{"compound": "Mg2Si2PAs3", "space_group": "C2", "system": "Ge-for-P substitution (Ge_{P}), 1 in 4", "method": "r²SCAN", "cell length a [Å]": 12.14, "unit-cell parameter b [Å]": 5.931, "unit-cell parameter c [Å]": 5.846, "average distance from the dopant site to its 4 nearest neighbors [Å]": 2.520, "change in average atomic volume [%]": 1.163}
{"compound": "ThCr2Si2-type NpFe2Ge2", "measured": "a = 3.918 Å (ThCr2Si2 type)", "method": "PBEsol", "remark": "doubtful", "cell length a [Å]": 3.963, "unit-cell parameter c [Å]": 9.726, "theoretical density [g/cm^3]": 10.74, "average distance from each atom to its closest neighbor [Å]": 2.458, "smallest interatomic separation [Å]": 2.305}